First-principles data

compound; symmetry; functional; result
Ge1 N8 Si4 Zr1; R3m, no. 160; GFN1-xTB (tight binding); "elastic constant C13 126.8 GPa; elastic constant C33 393.7 GPa; elastic constant C44 128.1 GPa"
Br2 I1 Rb1 Sr1; P4/mmm, no. 123; PBE+D3(BJ); mean electron effective mass 0.37 m_e